We ran HSE06 on Ga3NAs2 (space group P3m1) (at 3 GPa) and found that its calculated band gap is 0.00 eV.

We ran PBEsol on trigonal AuGa4AlSb6 (space group P3m1) and found that its calculated band gap is 0.00 eV.

We ran PBEsol+DMFT on trigonal VMoN (space group P31m) (at the lattice parameters of TiMoN) and found that its calculated band gap is 0.00 eV.

We ran r²SCAN on tetragonal Ag2ZnHfTe4 (space group I-42m) and found that its calculated band gap is 0.87 eV.

We ran rev-vdW-DF2 on Co3Al (space group I4/mmm) and found that its calculated band gap is 0.00 eV.

When Z-phase NbCrN ([100], [001] shear strain component = +3%) is calculated with PBEsol, the calculated band gap is 0.00 eV.

We ran r²SCAN on monoclinic Cu2GeO3 (space group Cc) and found that its calculated band gap is 0.33 eV.

When monoclinic InSbV2O8 (space group P2) (at the lattice parameters of BiSbV2O8) is calculated with HSE06, the calculated band gap is 3.20 eV.